First-principles data

r²SCAN gives diffusion of the interstitial H along the Σ5 (310)[001] symmetric tilt grain boundary in fluorite CoSi2 (remark: not checked against measurements) a point-defect segregation energy from bulk CoSi₂ (negative if exothermic) of -0.84 eV.

RPBE+D4 predicts that diffusion of the interstitial H along the coincidence interface of Si-terminated CoSi2(111) with two sheets of graphene (supercell with 3:7 surface unit cells, rotation angle 10.9°, in-plane strains in graphene of 0.1% and 0.1%) (remark: the same calculation in r2SCAN missed its lab check; an idealized interface) has a point-defect segregation energy from bulk CoSi₂ (negative if exothermic) of -1.26 eV.